Ge2 Hf1 Ru4 Si2 Zr2 (Immm, #71) / PBEsol / calculated band gap 0.0 eV
PtZn7 (Fm-3m) / LDA / density of states within about 0.2 eV of the Fermi level 0.238 states/eV per atom